Calculated properties

Calculations on an ordered monolayer of the alkyne C10H18 (R-C≡CH → RCC* + ½ H2, R = octyl) on clean rhodium (111) surface with r2SCAN+rVV10 on rev-vdW-DF2 geometries (remark: not checked against measurements; a small difference, which magnifies errors) yield a grafting energy per additional molecule between grafting densities of 4.02 and 4.60 nm⁻² (negative = favourable) of -2.3 eV and a grafting energy per additional molecule between grafting densities of 4.60 and 5.36 nm⁻² (negative = favourable) of -2.3 eV.

Calculations on a kink in the step along [011] on the (100) surface of Co in Fm-3m (unreconstructed, from the vicinal (11 -2 1) surface with kinks 7.3 Å apart and terraces 9.0 Å wide, mean over the Co atoms with 7 neighbours within 2.94 Å) with GGA-PBEsol yield a displacement u<sub>⊥</sub> from the bulk lattice site (normal to the vicinal plane, positive outwards) of -0.12 angstrom, an average change from bulk in the lengths of bonds to neighboring atoms of -2.1 %, an occupied d-band center relative to the Fermi level of -2.06 eV and an atomic moment μ<sub>at</sub> of 1.83 μ_B.

With HSE, we obtain for a silicon-on-hafnium antisite adjacent to a substitutional boron impurity at the silicon site in zircon-type HfSiO<sub>4</sub> (charge 0, spin 1/2, about C1 symmetry, nucleus: Si with 5 O at 1.68 to 1.86 Å, part of the defect, 1.68 Å from the atom with the most spin) (remark: a lower, rearranged state exists; the isotropic part lacks core polarization) a ²⁹Si HFC A<sub>xx</sub> (principal value of smallest magnitude) of 38.3 MHz, a middle principal silicon-29 HFC value by magnitude of 39.3 MHz and a ²⁹Si A-tensor eigenvalue of greatest magnitude of 41.7 MHz.

With r2SCAN on HSE06 geometries, we obtain for a substitutional sulfur impurity at the oxygen site adjacent to a substitutional lanthanum impurity at the hafnium site in monoclinic HfO<sub>2</sub> (charge 0, spin 1/2, on the O site with 3 Hf at a mean 2.08 Å, about C1 symmetry, nucleus: Hf with 6 O at 2.04 to 2.24 Å and 1 S at 2.45 Å, 2.45 Å from the atom with the most spin) (remark: this charge is never the stable one; the isotropic part lacks core polarization) an isotropic hyperfine coupling constant of ¹⁷⁷Hf of 6.22 MHz and a ¹⁷⁷Hf dipolar HFC A<sub>dip</sub> (A∥ = A<sub>iso</sub> + 2A_dip) of 2.60 MHz.

Calculations on a gallium vacancy adjacent to a substitutional fluorine impurity at the oxygen site in beta-Ga<sub>2</sub>O<sub>3</sub> (CN(Ga site) = 4 O at 1.84 Å on average, CN(O site) = 3 Ga at 1.91 Å on average, total moment 1 μ_B in the -1 charge state and 0 μ_B in the -2 charge state, using the metastable structure of the -1 charge state) with HSE (remark: the carrier changes its orbital on the way; the host also self-traps holes; from an extrapolated curve; such barriers missed their lab check, and real ones can be far lower) yield a classical barrier for hole capture at charge state -2 (configuration-coordinate diagram) of 0.04 eV.

With r2SCAN+rVV10, we obtain for polar orthorhombic (Pca21) HfO2 with Ba on 3.12% of the cation sites and W on 3.12% of the cation sites (stress-free, one quasi-random Hf30BaWO64 cell, uniform polarization reversal with the polar and spacer layers swapping roles) an average displacement of the anions with respect to the cations of 0.572 angstrom and an average dynamical charge per anion along the switching path of -1.94 e.

With HSE06-D3(BJ)//r2SCAN+rVV10, we obtain for the reaction In(dmae)2* + F* + Hdmae(g) → In(dmae)3* + HF(g) (dmae = 2-dimethylaminoethoxide) at a top In atom (originally bonded to 3 O and 3 F) on fluorinated bixbyite In<sub>2</sub>O<sub>3</sub>(111) with 3.4 F/nm² (1.78 nm² slab cell) (remark: not checked against measurements; a state may be metastable; crowded by its periodic images) a ΔE<sub>uptake</sub> of the ligand of 0.05 eV.

Calculations on Tc on Zr's site in monoclinic ZrO2 in P21/c (charge -1, spin 1, about C1 symmetry, nucleus: Zr with 7 O at 2.05 to 2.27 Å, 3.18 Å from the atom with the most spin) with r2SCAN on HSE06 geometries (remark: not checked against measurements) yield a quadrupole interaction constant eQV_zz/h for zirconium-91 of -19.2 MHz.

Calculations on a Zn atom (bonded to 5 O; 2.49 Å from the defect) at interstitial H (charge +1; as a hydroxyl; nearest metals Zn at 2.4 Å, Zn at 2.5 Å, Zn at 2.5 Å, In at 2.6 Å and In at 2.7 Å) in amorphous phase of In-Ga-Zn-O with 5:1:3 cation stoichiometry with HSE06 on r2SCAN geometries (remark: such values missed their lab check; a learned potential made the glass; the structure isn't a minimum in HSE06; includes a lasting rearrangement of the glass; the sign means little, as η is near 1) yield a ⁶⁷Zn quadrupole coupling constant (C_Q) of 13.9 MHz.

Calculations on B migration by the interstitial mechanism in TiAlN2 in I41/amd (on the way B takes a site of N and pushes that atom out) with RPBE on rescaled r2SCAN geometries (remark: not checked against measurements) yield a migration barrier for 3D diffusion without ZPE correction of 0.96 eV and a 3D diffusion barrier with r2SCAN zero-point correction of 0.92 eV.

With HSE06 on r2SCAN+rVV10 geometries, we obtain for wurtzite GaN co-doped with Mg (8.33% of cation sites) and Sn (8.33% of cation sites) (cell and ions relaxed to zero stress, single Ga<sub>40</sub>Mg<sub>4</sub>Sn<sub>4</sub>N<sub>48</sub> SQS cell) (remark: this method missed its lab check) a computed bandgap energy (counting any defect levels) of 2.5 eV.

With DD-PBE0 on HSE06 geometries, we obtain for W on Si's site in diamond cubic Si in Fd-3m (charge -1, spin 1/2, about D2d symmetry, nucleus: Si with 3 Si at 2.35 to 2.36 Å and 1 W at 2.41 Å, 2.41 Å from the atom with the most spin, mean of 4 alike) a spin-up minus spin-down electron count in the atom's Voronoi cell of 0.020 electrons.

With HSE, we obtain for Be on Ca's site next to a vacancy of Ca in CaF2 in Fm-3m (in the lowest form on its migration path) (remark: not checked against measurements) a relaxation volume in charge state -2 with the Fermi level at the valence band maximum of 18.3 Å^3 and a V<sub>rel</sub> (q = -2, E<sub>F</sub> = CBM) of -6.1 Å^3.

Calculations on a substitutional nitrogen impurity at the oxygen site adjacent to a substitutional hafnium impurity at the aluminum site in alpha-Al<sub>2</sub>O<sub>3</sub> (charge -1, spin 1/2, about C1 symmetry, nucleus: O with 3 Al at 1.81 to 2.05 Å and 1 Hf at 2.21 Å, 2.21 Å from the atom with the most spin) with r2SCAN on HSE06 geometries yield a spin-up minus spin-down electron count in the atom's Voronoi cell of 0.043 electrons.

Calculations on a substitutional rhenium impurity at the yttrium site in Al<sub>3</sub>YN<sub>4</sub> in Cm (ordered alloy) with r2SCAN with HSE06 band edges (remark: such peaks were too low in GaN) yield a PL band maximum ħω_max for radiative capture of a VBM hole in charge state +1 of 1.32 eV.

Calculations on anatase TiO<sub>2</sub>:Y,P (1 Y and 1 P at Ti sites, 16-formula-unit cell) (lowest-energy configuration found, zero stress, space group Pm, axes of the ideal anatase cell with a ≤ b) with PBEsol on r2SCAN+rVV10 geometries (remark: this method missed its lab check) yield a high-frequency dielectric constant along a of 6.53, an ε<sub>∞</sub> along b of 5.89 and an ε^∞_cc of 5.54.

Calculations on SiH<sub>2</sub>Cl<sub>2</sub>* dissociation into SiHCl<sub>2</sub>* and H* on Si-terminated TaSi<sub>2</sub>(10-12) with 6.5 preadsorbed I atoms per nm² (slab cell with a surface area of 1.53 nm²) with r2SCAN+rVV10//rev-vdW-DF2 (remark: the same calculation in rev-vdW-DF2 missed its lab check on clean surfaces' barriers; the barrier may be too high, as the path starts above the reactants' lowest state; the layer rearranges into a higher form than its reference, and a lower one may exist; the search may have missed a lower arrangement of the layer; it binds differently on the clean surface) yield a ΔE<sub>TS</sub> relative to the clean surface (gas-phase reference for both) of 3.42 eV.

With r²SCAN, we obtain for Be-Zr codoped zincblende AlN with 12.5% and 12.5% of the cations replaced, respectively (cell and ions relaxed to zero stress, single Al<sub>36</sub>Be<sub>6</sub>Zr<sub>6</sub>N<sub>48</sub> SQS cell) (remark: not checked against measurements) an a of 4.409 angstrom.

With GGA-PBEsol, we obtain for the band of the bend of OH bonded to Si (mixed with the rock of CH3 bonded to Si; 2 modes per cell) at the reacting site before the step O-H* + HfCl4 → O-HfCl3* + HCl on α-cristobalite SiO2(101) with 2.4 OSiMe3 and 2.4 OH per nm² (1.6 nm² cell) (remark: not checked against measurements; one of several forms of this termination) an absolute IR intensity A per cell (E-field perpendicular to the surface) of 180 km/mol.

With r2SCAN ΔSCF on r2SCAN+rVV10 geometries, we obtain for an N atom (in H3N2; bonded to H and N, and to In of the surface) of the adsorbed product of the step N2H4 → NHNH2* + H* (N2H4 dissociates at a bond to H) on InAs(110) (clean surface) (adsorbed at a surface density of 0.64 × 10¹⁴ per cm²) (remark: not checked against measurements; the product may have lower forms) a BE(N 1s) − BE(N 1s, N bonded to 2 H and N in N<sub>2</sub>H<sub>4</sub> gas) of -3.45 eV, a N 1s BE shift due to initial-state effects (ref. N bound to 2 H and N in N<sub>2</sub>H<sub>4</sub> vapour) of 0.05 eV and a final-state contribution to the N 1s core-level shift relative to N bonded to 2 H and N in gas-phase N<sub>2</sub>H<sub>4</sub> of -3.50 eV.

Calculations on the band of the bend of CH bonded to two C and Ru (mixed with the C-C stretch of CH bonded to two C and Ru; the 3rd highest in wavenumber of 6 such; 3 modes per cell) at the reacting site after the step RuCp2 → C10H9Ru* + H* (RuCp2 dissociates at a C-H bond of a ring) on bare Ru(0001) (1.0 nm² cell) with r2SCAN+rVV10 (remark: the product may have lower forms) yield a relative contribution of the named vibration to the band of 77 %.

Calculations on Rh at the bcc Mo Σ9 (114)[1-10] symmetric tilt GB (0.84 nm² per solute atom) with RPBE (remark: the same calculation in r2SCAN missed its lab check) yield a solute binding energy at the most stable site relative to a substitutional site in bulk Mo, negative if bound of -1.19 eV.

Calculations on N in-diffusion at Al/Ni-terminated NiAl(110) (5.7 at./nm² of adsorbed N (4 per simulation cell), surface-to-subsurface migration of the weakest-bound atom between its most stable sites, final depth up to 2.15 Å, others as surface spectators) with BEEF-vdW + harmonic transition-state theory on rescaled rev-vdW-DF2 geometries and vibrations (remark: not checked against measurements) yield a decadic logarithm of the 200 °C rate coefficient in s⁻¹ of -3.5, a decadic logarithm of the 300 °C rate coefficient in s⁻¹ of -0.6 and a decadic logarithm of the 400 °C rate coefficient in s⁻¹ of 1.4.

With optB88-vdW//rev-vdW-DF2, we obtain for SiCl<sub>4</sub> adsorbed on the PF<sub>3</sub>-precovered Si-terminated NiSi<sub>2</sub>(111) surface (1.7 PF<sub>3</sub>/nm²) (slab cell with a surface area of 1.15 nm²) (remark: the same calculation in rev-vdW-DF2 missed its lab check on clean surfaces) a binding energy to the surface (negative if bound) of -0.62 eV and a weakening of adsorption relative to the clean surface (positive if weaker) of -0.10 eV.

With CCSD(T)//ωB97X-D3(BJ), we obtain for the gas-phase dissociative ionization e⁻ + ScCl3(OMe2) → ScCl3⁺ + Me2O + 2 e⁻ (remark: not checked against measurements) a 0 K thermochemical threshold energy of 12.72 eV.

With PBEsol ΔSCF on r2SCAN geometries, we obtain for a substitutional nitrogen impurity at the oxygen site adjacent to a substitutional lanthanum impurity at the hafnium site in ZrHfO<sub>4</sub> in Pc (polar orthorhombic phase, Hf and Zr in alternate (001) planes, charge +2, on the O site with 2 Hf at 2.12 to 2.24 Å and 2 Zr at 2.15 to 2.26 Å, atom: Hf with 7 O at 1.96 to 2.80 Å and 1 N at 2.13 Å, 2.1 Å from the defect) (remark: such values missed their lab check, which had only other elements; the frozen core may make Hf's shifts 10 to 20% too large) a Hf 4f core-level shift (CLS) referenced to the ideal bulk crystal of 0.01 eV.

With HSE06-D3(BJ)//r2SCAN+rVV10, we obtain for the etch step (*O)SiF3 + HF(g) → *OH + SiF4(g) (HF breaking the last Si-O back bond, with a neighbouring group of the surface as the proton's relay; once the site has reacted with 2 HF; the site also has a dative bond to *NH2) on a-Si<sub>2</sub>N<sub>2</sub>O slab carrying 1.7 NH<sub>2</sub>, 3.4 OH and 3.4 NH per nm² of surface (at the Si that loses its 1.77 Å bond, starting from F at 1.64, 1.64, 1.67 Å, N at 1.74 Å and O at 1.77 Å, 1.18 nm² surface cell) (remark: one patch of a glass that a learned potential made; one site of one small amorphous model; the reference surface relaxed to a lower form; the surface is metastable, as it has a lower form) a computed electronic gap of the starting thin slab model, counting surface states of 5.29 eV, a vacuum-referenced highest occupied eigenvalue of the slab prior to the step of -6.74 eV and an energy of the lowest unoccupied state of the initial slab, referenced to vacuum of -1.46 eV.

With PBEsol on HSE06 geometries, we obtain for Ag on Si's site in β-Si3N4 in P63/m (charge -1, spin 1, about Cs symmetry, nucleus: Si with 4 N at 1.67 to 1.74 Å, 3.2 Å from the atom with the most spin) (remark: the isotropic part lacks core polarization) an isotropic ²⁹Si hyperfine parameter A<sub>iso</sub> of 3.53 MHz and a silicon-29 dipolar hyperfine coupling constant (A∥ − A<sub>iso</sub>)/2 of -0.88 MHz.

Calculations on an O atom (bonded to 2 In and 2 Zn; 2.76 Å from the defect) at an O vacancy holding two H (charge +2; as one H on metal and a hydroxyl; the missing O was bonded to 1 In and 3 Zn; nearest metals In at 1.9 Å, Zn at 2.2 Å, Zn at 2.2 Å, Zn at 2.3 Å and In at 3.3 Å) in amorphous In-Zn mixed oxide with a molar In-to-Zn ratio of 1:3 with r²SCAN (remark: not checked against measurements; a learned potential made the glass; without the cell's charged background, about 0.2 eV higher per unit of positive charge; with the core hole its sign may differ) yield an initial-state O 1s core-level shift (CLS) from the mean O binding energy in the defect-free film of 0.51 eV and an O 1s BE shift (initial state only, same atom, defective minus pristine) of 0.34 eV.

Calculations on a gallium vacancy adjacent to a substitutional tellurium impurity at the arsenic site in cubic GaAs (total magnetic moment 1 μB for q = -1 and 0 μB for q = -2) with HISS yield a configuration-coordinate difference ΔQ between the q = -1 and q = -2 equilibrium geometries of 3.88 amu^½ Å and a peak atomic displacement for the -1/-2 charge-state pair of 0.31 angstrom.

Calculations on a Ga atom (neighbours O at 1.87, 1.90, 1.92 and 2.01 Å; H at 1.78 Å; nearest metal Ga at 3.13 Å; 1.78 Å from the defect) at an O vacancy with one H 4.2 Å away (charge -1; as H on metal; the missing O was bonded to 1 In and 2 Ga; the metals nearest to the vacant site are Zn at 1.7 Å, In at 1.8 Å, In at 2.3 Å, In at 2.4 Å and Ga at 3.5 Å) in amorphous In-Ga-Zn oxide (In:Ga:Zn = 4:1:1) with HSE06 on r2SCAN geometries (remark: such values missed their lab check; a learned potential made the glass; metals trap two of the electrons, and in HSE06 such forms are almost never as stable as charge +1) yield a gallium-71 quadrupolar coupling C_Q of 9.5 MHz and an asymmetry parameter of the nuclear quadrupole interaction of 0.46.

Calculations on an Al atom (bonded to 1 O at 1.87 Å and 7 Ti at 2.74 to 3.10 Å; 3.2 Å from the defect's centre; in the electrode's outer plane) at La on Ti's site (0.5 Å outside the electrode's outer plane) in a stack of Ti<sub>3</sub>AlC(001)/m-HfO<sub>2</sub>(001)/Ti<sub>3</sub>AlC(001) stack with r²SCAN (remark: one small model of the interface; atoms move off their sites; the stack's own moments are left out) yield a q<sub>Bader</sub>(Al) in the ground state of -0.38 e.